Computed values

Within vdW-DF2, PH3 on unpassivated, bare Ni(100) (coverage 1.04 per nm², intact) (remark: at best metastable, as a reacted form is lower in r2SCAN+rVV10) is found to have a shortest bond from adsorbate P to surface Ni of 2.19 Å.